orthorhombic Fe2CoB2 (space group #65) by G₀W₀@PBEsol => τ_e at 2 eV (G₀W₀, PBEsol starting point) 2.5 fs, hot-electron inelastic scattering length at 2 eV by G0W0 starting from PBEsol 1.0 nm, hot-electron inelastic scattering length at 5 eV by G0W0 starting from PBEsol 0.8 nm, PBEsol+G0W0 quasiparticle lifetime of holes 2 eV below the Fermi level 2.7 fs, PBEsol+G₀W₀ inelastic mean free path (IMFP) of 2 eV holes 0.5 nm, majority/minority spin ratio of the hot-electron mean free path at 2 eV from one-shot GW on top of PBEsol 4.4
cubic BaPdGe (space group #198), start: PBEsol by G₀W₀@PBEsol => τ_e at 2 eV (G₀W₀, PBEsol starting point) 5.7 fs, hot-electron inelastic scattering length at 2 eV by G0W0 starting from PBEsol 1.9 nm, PBEsol+G0W0 quasiparticle lifetime of holes 2 eV below the Fermi level 5.9 fs, PBEsol+G₀W₀ inelastic mean free path (IMFP) of 2 eV holes 1.0 nm, hot-electron inelastic scattering length at 5 eV by G0W0 starting from PBEsol 0.5 nm
FeNi5 (space group Cmmm), start: PBEsol by G₀W₀@PBEsol => τ_e at 2 eV (G₀W₀, PBEsol starting point) 3.4 fs, hot-electron inelastic scattering length at 2 eV by G0W0 starting from PBEsol 3.3 nm, PBEsol+G0W0 quasiparticle lifetime of holes 2 eV below the Fermi level 1.9 fs, PBEsol+G₀W₀ inelastic mean free path (IMFP) of 2 eV holes 0.4 nm, hot-electron inelastic scattering length at 5 eV by G0W0 starting from PBEsol 1.7 nm, majority/minority spin ratio of the hot-electron mean free path at 2 eV from one-shot GW on top of PBEsol 7.8
trigonal SrZn2Sb2 (space group #164), start: PBEsol by G₀W₀@PBEsol => τ_e at 2 eV (G₀W₀, PBEsol starting point) 14.8 fs, hot-electron inelastic scattering length at 2 eV by G0W0 starting from PBEsol 8.3 nm, PBEsol+G0W0 quasiparticle lifetime of holes 2 eV below the Fermi level 9.5 fs, PBEsol+G₀W₀ inelastic mean free path (IMFP) of 2 eV holes 4.4 nm, hot-electron inelastic scattering length at 5 eV by G0W0 starting from PBEsol 1.8 nm
hexagonal Hf3GeC2 (space group #194), start: PBEsol by G₀W₀@PBEsol => τ_e at 2 eV (G₀W₀, PBEsol starting point) 10.7 fs, hot-electron inelastic scattering length at 2 eV by G0W0 starting from PBEsol 5.1 nm, PBEsol+G0W0 quasiparticle lifetime of holes 2 eV below the Fermi level 17.3 fs, PBEsol+G₀W₀ inelastic mean free path (IMFP) of 2 eV holes 5.69 nm, hot-electron inelastic scattering length at 5 eV by G0W0 starting from PBEsol 0.9 nm
hexagonal Pd2BiTe (space group #187), start: PBEsol by G₀W₀@PBEsol => τ_e at 2 eV (G₀W₀, PBEsol starting point) 7.2 fs, hot-electron inelastic scattering length at 2 eV by G0W0 starting from PBEsol 4.9 nm, PBEsol+G0W0 quasiparticle lifetime of holes 2 eV below the Fermi level 7.7 fs, PBEsol+G₀W₀ inelastic mean free path (IMFP) of 2 eV holes 1.8 nm, hot-electron inelastic scattering length at 5 eV by G0W0 starting from PBEsol 2.0 nm
MnP-type IrSi (space group Pnma), start: PBEsol by G₀W₀@PBEsol => τ_e at 2 eV (G₀W₀, PBEsol starting point) 8.9 fs, hot-electron inelastic scattering length at 2 eV by G0W0 starting from PBEsol 4.6 nm, PBEsol+G0W0 quasiparticle lifetime of holes 2 eV below the Fermi level 4.3 fs, PBEsol+G₀W₀ inelastic mean free path (IMFP) of 2 eV holes 1.3 nm, hot-electron inelastic scattering length at 5 eV by G0W0 starting from PBEsol 2.2 nm
tetragonal Fe3B (space group I-4) by G₀W₀@PBEsol => τ_e at 2 eV (G₀W₀, PBEsol starting point) 2.9 fs, hot-electron inelastic scattering length at 2 eV by G0W0 starting from PBEsol 0.5 nm, hot-electron inelastic scattering length at 5 eV by G0W0 starting from PBEsol 0.3 nm, PBEsol+G0W0 quasiparticle lifetime of holes 2 eV below the Fermi level 3.0 fs, PBEsol+G₀W₀ inelastic mean free path (IMFP) of 2 eV holes 0.2 nm, majority/minority spin ratio of the hot-electron mean free path at 2 eV from one-shot GW on top of PBEsol 9.5
hexagonal LuRu6P4 (space group #187), start: PBEsol by G₀W₀@PBEsol => τ_e at 2 eV (G₀W₀, PBEsol starting point) 7.9 fs, hot-electron inelastic scattering length at 2 eV by G0W0 starting from PBEsol 1.3 nm, PBEsol+G0W0 quasiparticle lifetime of holes 2 eV below the Fermi level 3.7 fs, PBEsol+G₀W₀ inelastic mean free path (IMFP) of 2 eV holes 0.7 nm, hot-electron inelastic scattering length at 5 eV by G0W0 starting from PBEsol 0.9 nm
cubic FeGa4 (space group #229) by G₀W₀@PBEsol => τ_e at 2 eV (G₀W₀, PBEsol starting point) 4.6 fs, hot-electron inelastic scattering length at 2 eV by G0W0 starting from PBEsol 4.4 nm, hot-electron inelastic scattering length at 5 eV by G0W0 starting from PBEsol 2.3 nm, PBEsol+G0W0 quasiparticle lifetime of holes 2 eV below the Fermi level 6.9 fs, PBEsol+G₀W₀ inelastic mean free path (IMFP) of 2 eV holes 1.6 nm, majority/minority spin ratio of the hot-electron mean free path at 2 eV from one-shot GW on top of PBEsol 1.8
Fe2AlB2 MAB phase by G₀W₀@PBEsol => τ_e at 2 eV (G₀W₀, PBEsol starting point) 4.9 fs, hot-electron inelastic scattering length at 2 eV by G0W0 starting from PBEsol 1.8 nm, hot-electron inelastic scattering length at 5 eV by G0W0 starting from PBEsol 1.4 nm, PBEsol+G0W0 quasiparticle lifetime of holes 2 eV below the Fermi level 3.4 fs, PBEsol+G₀W₀ inelastic mean free path (IMFP) of 2 eV holes 0.8 nm, majority/minority spin ratio of the hot-electron mean free path at 2 eV from one-shot GW on top of PBEsol 2.05
hexagonal CoRu3 (space group #194), start: PBEsol by G₀W₀@PBEsol => τ_e at 2 eV (G₀W₀, PBEsol starting point) 4.5 fs, hot-electron inelastic scattering length at 2 eV by G0W0 starting from PBEsol 2.28 nm, PBEsol+G0W0 quasiparticle lifetime of holes 2 eV below the Fermi level 5.4 fs, PBEsol+G₀W₀ inelastic mean free path (IMFP) of 2 eV holes 1.4 nm, hot-electron inelastic scattering length at 5 eV by G0W0 starting from PBEsol 1.8 nm
Fe2Pt (space group I41/amd) by G₀W₀@PBEsol => τ_e at 2 eV (G₀W₀, PBEsol starting point) 1.9 fs, hot-electron inelastic scattering length at 2 eV by G0W0 starting from PBEsol 0.6 nm, hot-electron inelastic scattering length at 5 eV by G0W0 starting from PBEsol 1.1 nm, PBEsol+G0W0 quasiparticle lifetime of holes 2 eV below the Fermi level 2.6 fs, PBEsol+G₀W₀ inelastic mean free path (IMFP) of 2 eV holes 0.6 nm, majority/minority spin ratio of the hot-electron mean free path at 2 eV from one-shot GW on top of PBEsol 30.1
B2 NiAl (space group #221), start: PBEsol by G₀W₀@PBEsol => τ_e at 2 eV (G₀W₀, PBEsol starting point) 9.5 fs, hot-electron inelastic scattering length at 2 eV by G0W0 starting from PBEsol 6.5 nm, PBEsol+G0W0 quasiparticle lifetime of holes 2 eV below the Fermi level 4.9 fs, PBEsol+G₀W₀ inelastic mean free path (IMFP) of 2 eV holes 0.86 nm, hot-electron inelastic scattering length at 5 eV by G0W0 starting from PBEsol 3.2 nm
orthorhombic VMn2B4 (space group #71) by G₀W₀@PBEsol => τ_e at 2 eV (G₀W₀, PBEsol starting point) 4.2 fs, hot-electron inelastic scattering length at 2 eV by G0W0 starting from PBEsol 0.9 nm, hot-electron inelastic scattering length at 5 eV by G0W0 starting from PBEsol 0.5 nm, PBEsol+G0W0 quasiparticle lifetime of holes 2 eV below the Fermi level 4.4 fs, PBEsol+G₀W₀ inelastic mean free path (IMFP) of 2 eV holes 1.3 nm, majority/minority spin ratio of the hot-electron mean free path at 2 eV from one-shot GW on top of PBEsol 2.23
Ni6ZnSb (space group Fm-3m), start: PBEsol by G₀W₀@PBEsol => τ_e at 2 eV (G₀W₀, PBEsol starting point) 6.6 fs, hot-electron inelastic scattering length at 2 eV by G0W0 starting from PBEsol 5.1 nm, PBEsol+G0W0 quasiparticle lifetime of holes 2 eV below the Fermi level 1.6 fs, PBEsol+G₀W₀ inelastic mean free path (IMFP) of 2 eV holes 0.2 nm, hot-electron inelastic scattering length at 5 eV by G0W0 starting from PBEsol 1.9 nm
tetragonal La5AsS4 (space group #139), start: PBEsol by G₀W₀@PBEsol => τ_e at 2 eV (G₀W₀, PBEsol starting point) 4.6 fs, hot-electron inelastic scattering length at 2 eV by G0W0 starting from PBEsol 0.3 nm, PBEsol+G0W0 quasiparticle lifetime of holes 2 eV below the Fermi level 9.6 fs, PBEsol+G₀W₀ inelastic mean free path (IMFP) of 2 eV holes 2.54 nm, hot-electron inelastic scattering length at 5 eV by G0W0 starting from PBEsol 0.6 nm
Heusler Co2MnSn by G₀W₀@PBEsol => τ_e at 2 eV (G₀W₀, PBEsol starting point) 4.7 fs, hot-electron inelastic scattering length at 2 eV by G0W0 starting from PBEsol 1.9 nm, hot-electron inelastic scattering length at 5 eV by G0W0 starting from PBEsol 1.2 nm, PBEsol+G0W0 quasiparticle lifetime of holes 2 eV below the Fermi level 3.3 fs, PBEsol+G₀W₀ inelastic mean free path (IMFP) of 2 eV holes 0.5 nm, majority/minority spin ratio of the hot-electron mean free path at 2 eV from one-shot GW on top of PBEsol 6.6
half-Heusler MnCoSb (space group F-43m) by G₀W₀@PBEsol => τ_e at 2 eV (G₀W₀, PBEsol starting point) 4.2 fs, hot-electron inelastic scattering length at 2 eV by G0W0 starting from PBEsol 1.7 nm, hot-electron inelastic scattering length at 5 eV by G0W0 starting from PBEsol 1.3 nm, PBEsol+G0W0 quasiparticle lifetime of holes 2 eV below the Fermi level 2.5 fs, PBEsol+G₀W₀ inelastic mean free path (IMFP) of 2 eV holes 0.4 nm, majority/minority spin ratio of the hot-electron mean free path at 2 eV from one-shot GW on top of PBEsol 2.8
TiNiSi-type MnCoSi by G₀W₀@PBEsol => τ_e at 2 eV (G₀W₀, PBEsol starting point) 3.4 fs, hot-electron inelastic scattering length at 2 eV by G0W0 starting from PBEsol 1.0 nm, hot-electron inelastic scattering length at 5 eV by G0W0 starting from PBEsol 0.7 nm, PBEsol+G0W0 quasiparticle lifetime of holes 2 eV below the Fermi level 3.2 fs, PBEsol+G₀W₀ inelastic mean free path (IMFP) of 2 eV holes 0.3 nm, majority/minority spin ratio of the hot-electron mean free path at 2 eV from one-shot GW on top of PBEsol 9.1
TiNiSi-type MnCoGe by G₀W₀@PBEsol => τ_e at 2 eV (G₀W₀, PBEsol starting point) 3.2 fs, hot-electron inelastic scattering length at 2 eV by G0W0 starting from PBEsol 1.0 nm, hot-electron inelastic scattering length at 5 eV by G0W0 starting from PBEsol 0.8 nm, PBEsol+G0W0 quasiparticle lifetime of holes 2 eV below the Fermi level 3.3 fs, PBEsol+G₀W₀ inelastic mean free path (IMFP) of 2 eV holes 0.3 nm, majority/minority spin ratio of the hot-electron mean free path at 2 eV from one-shot GW on top of PBEsol 8.3
Zr3NbC4 (space group R-3m), start: PBEsol by G₀W₀@PBEsol => τ_e at 2 eV (G₀W₀, PBEsol starting point) 9.7 fs, hot-electron inelastic scattering length at 2 eV by G0W0 starting from PBEsol 4.7 nm, PBEsol+G0W0 quasiparticle lifetime of holes 2 eV below the Fermi level 13.5 fs, PBEsol+G₀W₀ inelastic mean free path (IMFP) of 2 eV holes 5.3 nm, hot-electron inelastic scattering length at 5 eV by G0W0 starting from PBEsol 1.12 nm
monoclinic MnNi5 (space group #12), start: PBEsol by G₀W₀@PBEsol => τ_e at 2 eV (G₀W₀, PBEsol starting point) 3.7 fs, hot-electron inelastic scattering length at 2 eV by G0W0 starting from PBEsol 1.6 nm, PBEsol+G0W0 quasiparticle lifetime of holes 2 eV below the Fermi level 1.5 fs, PBEsol+G₀W₀ inelastic mean free path (IMFP) of 2 eV holes 0.3 nm, hot-electron inelastic scattering length at 5 eV by G0W0 starting from PBEsol 1.5 nm, majority/minority spin ratio of the hot-electron mean free path at 2 eV from one-shot GW on top of PBEsol 12.3
TaCo3Ga2 (space group P-3m1), start: PBEsol by G₀W₀@PBEsol => τ_e at 2 eV (G₀W₀, PBEsol starting point) 6.7 fs, hot-electron inelastic scattering length at 2 eV by G0W0 starting from PBEsol 2.0 nm, PBEsol+G0W0 quasiparticle lifetime of holes 2 eV below the Fermi level 4.1 fs, PBEsol+G₀W₀ inelastic mean free path (IMFP) of 2 eV holes 0.6 nm, hot-electron inelastic scattering length at 5 eV by G0W0 starting from PBEsol 1.2 nm, majority/minority spin ratio of the hot-electron mean free path at 2 eV from one-shot GW on top of PBEsol 1.7
AgAsSe2 (space group R-3m), start: PBEsol by G₀W₀@PBEsol => τ_e at 2 eV (G₀W₀, PBEsol starting point) 11.8 fs, hot-electron inelastic scattering length at 2 eV by G0W0 starting from PBEsol 8.5 nm, PBEsol+G0W0 quasiparticle lifetime of holes 2 eV below the Fermi level 10.1 fs, PBEsol+G₀W₀ inelastic mean free path (IMFP) of 2 eV holes 7.4 nm, hot-electron inelastic scattering length at 5 eV by G0W0 starting from PBEsol 1.8 nm
orthorhombic Co2Pt (space group #62) by G₀W₀@PBEsol => τ_e at 2 eV (G₀W₀, PBEsol starting point) 2.8 fs, hot-electron inelastic scattering length at 2 eV by G0W0 starting from PBEsol 2.5 nm, hot-electron inelastic scattering length at 5 eV by G0W0 starting from PBEsol 1.5 nm, PBEsol+G0W0 quasiparticle lifetime of holes 2 eV below the Fermi level 2.1 fs, PBEsol+G₀W₀ inelastic mean free path (IMFP) of 2 eV holes 0.4 nm, majority/minority spin ratio of the hot-electron mean free path at 2 eV from one-shot GW on top of PBEsol 10.1